Simulation summary

r2SCAN+D4 predicts that Co3Lu in R-3m, No. 166 has a spin magnetic moment μS on the lutetium atom of 0.25 Bohr magnetons and a spin magnetic moment μS on the cobalt atom of 1.84 Bohr magnetons. BLYP predicts that hcp lutetium has a spin magnetic moment μS on the lutetium atom of 0.00 Bohr magnetons.